Calculated properties

1. amorphous SiO2 with 4.1 OH per nm², carrying the product of O-H* + Ru(tmm)(CO)3 → O-Ru(CO)3(tmm·H)*, reaction Ru(CO)3(tmm·H)* + H2 → RuH(CO)3* + tmm·H2, 1.45 nm² cell: optB88-vdW//r2SCAN+rVV10 (remark: not checked against measurements; one patch of a glass that a learned potential made; the slab has a lower form) Ea from the adsorbed state 1.26 eV, apparent activation energy relative to the separated reactants 1.14 eV, ΔE_rxn (separated reactants → adsorbed products) 0.38 eV, net reaction energy with reactants and products at infinite separation 0.95 eV, reaction energy from the separated reactants to the separated products, with the surface annealed 0.48 eV, by-product desorption energy 0.58 eV
2. mono-Cl-terminated Si(100)-(2×1) (one Cl bonded to each dimer atom), etch step (*Ge)(*Si)SiCl2 + Cl2(g) → (*Si)SiCl3 + *GeCl (Cl2 breaking the Si-Ge back bond; once the site has reacted with 1 Cl2; Ge in place of one of the site's Si neighbours), A = 1.18 nm² per surface cell: RPBE//r2SCAN+rVV10 (remark: r2SCAN+rVV10 missed its lab check on barriers; a lower path may exist; includes the strain of a crowded layer) intrinsic activation energy (relative to the adsorbed reactant) 0.96 eV, ETS relative to the separated reactants 1.28 eV, backward reaction barrier 2.40 eV, Ea,overall (largest rise from any state to a later one) 1.28 eV